DFT results

crystal  space group  system  theory  remark  result
HfTi2C2N  #156  -  rev-vdW-DF2  -  electronic DOS in a window of about ±0.2 eV centered on the Fermi energy 0.220 states/eV per atom
La4AgAl (110)  #123  slab thickness = 8.2 Å  r2SCAN+rVV10  -  electronic DOS in a window of about ±0.2 eV centered on the Fermi energy 1.250 states/eV per atom
CrCo2 (001)  #63  slab thickness = 9.8 Å  PBEsol  doubtful  electronic DOS in a window of about ±0.2 eV centered on the Fermi energy 1.271 states/eV per atom; spin polarisation in the vicinity of the Fermi level -18.47 %; largest atomic spin magnetic moment 1.018 Bohr magnetons
Ti2Nb2In (110)  #12  slab thickness = 12.7 Å  HSE12s  -  electronic DOS in a window of about ±0.2 eV centered on the Fermi energy 1.011 states/eV per atom